bixbyite In2O3, nearest-neighbor Si(In)–V(In) pair, charge -2, on the In site with 6 O at 2.18 Å and the In site with 6 O at 2.13 to 2.23 Å, atom: O with 1 Si at 1.63 Å and 2 In at 2.13 to 2.41 Å, 1.6 Å from the defect
functional: r²SCAN
ground-state Bader charge of O: -1.50 e
Bader charge difference Δq of O (defective minus pristine crystal): -0.21 e

bare Ru(0001) slab, reaction RuCpEt(CO)2 → C9H9O2Ru* + H* (by C-H scission; RuCpEt(CO)2 = dicarbonyl(cyclopentadienyl)(ethyl)ruthenium), A = 1.01 nm², P = 10 Pa
functional: transition-state theory on r²SCAN+rVV10
remark: this method missed its lab check on sticking probabilities; a lower path may exist; with estimated vibrations
Arrhenius activation energy of the surface reaction starting from the adsorbed state at 250 °C: 0.06 eV
log10 A (s⁻¹), reaction from the adsorbed state, 250 °C: 12.9
log10 of the first-order rate constant for reaction of the adsorbed species, in s⁻¹, at 250 °C: 12.4
log10 of the reverse rate constant in s⁻¹ at 250 °C: 6.6
log10 of the reaction probability per impingement at T = 250 °C: 0.0

InGaZnO4 (amorphous, low density, 4.75 g/cm³), In atom (neighbours O at 1.99, 2.05, 2.09 and 2.11 Å; nearest metal In at 3.21 Å; 3.85 Å from the defect) at interstitial H (charge +1; as a hydroxyl; nearest metals Ga at 2.4 Å, In at 2.7 Å, Ga at 3.3 Å, Zn at 3.5 Å and Ga at 3.7 Å)
functional: r²SCAN
remark: such values missed their lab check, which had only other elements; a learned potential made the glass
¹¹⁵In quadrupole coupling C_Q (eQV_zz/h): -318 MHz
electric-field-gradient (EFG) asymmetry η: 0.71

amorphous In-Ga-Zn oxide (In:Ga:Zn = 4:1:1), In atom (bonded to 6 O at 2.13 to 2.47 Å), defect-free, quenched sample 1
functional: LAK on r²SCAN geometries
remark: such values missed their lab check, which had only other elements; a learned potential made the glass; the sign means little, as η is near 1
¹¹⁵In quadrupole coupling C_Q (eQV_zz/h): 167 MHz

reaction NbH2Cp2* → NbHCp2* + H* on Si-terminated NbSi2(10-12)
functional: harmonic transition-state theory on optB88-vdW//rev-vdW-DF2
remark: the same calculation in rev-vdW-DF2 missed its lab check on barriers
decadic logarithm of the forward rate coefficient in s⁻¹ at 200 °C: 8.6
decadic logarithm of the forward rate coefficient in s⁻¹ at 300 °C: 9.5
decadic logarithm of the forward rate coefficient in s⁻¹ at 400 °C: 10.1
log10 of the reverse rate coefficient in s⁻¹ per surface site at 300 °C, for unit coverages of the reacting species: 8.8

the gas-phase reaction Ag(OEt) → Ag + OEt
functional: PBE0-D3(BJ)
Ag-O bond length to the leaving ligand in the reactant: 2.028 Å
sum of Wiberg-Mayer bond orders to the leaving ligand: 0.65
relaxed bond force constant k_relaxed for the bond that dissociates: 192 N/m
q_Bader(leaving ligand) in the reactant: -0.55 e
vertical electronic dissociation energy (unrelaxed fragments): 168 kJ/mol

parallel-stacked bilayer MoSe2 in AbA BcB registry, bottom-up stacking notation, uppercase anions, clamped-ion calculation in an external out-of-plane field D/ε0 (up is positive)
functional: rev-vdW-DF2
remark: not checked against measurements
calculated bandgap at an external field of 2 V/nm: 1.143 eV

amorphous SiO2 with 4.1×10¹⁴ OH/cm², bis(cyclopentadienyl)dihydridomolybdenum adsorbed on a full inhibitor layer of bis(dimethylamino)dimethylsilane (bound by SiMe2(NMe2)2 + H* → SiC4H12N* + C2H7N; 2.1 per nm²), less one molecule per cell,, A = 1.45 nm², P = 10 Pa
functional: transition-state theory on HSE06-D3(BJ)//r²SCAN+rVV10
remark: not checked against measurements; one patch of a glass that a learned potential made; the reference layer relaxed to a lower form; the slab has a lower form; with estimated vibrations
log10 θeq of the intact molecule at 250 °C, neglecting reactions: -5.5